Simulation summary

r2SCAN+U gives Fe5SiO8 (P21/c, No. 14) a volume per atom of 10.6 A^3/atom.
r2SCAN+rVV10 gives LiSr3Al (Cmcm) a volume per atom of 37.2 A^3/atom.
DFT (r2SCAN) gives BaAu3Zn2 (Cmcm, No. 63) a volume per atom of 21.7 A^3/atom.
HSE06+D3 gives Nd2GeBr2 (P-3m1) a volume per atom of 30.1 A^3/atom.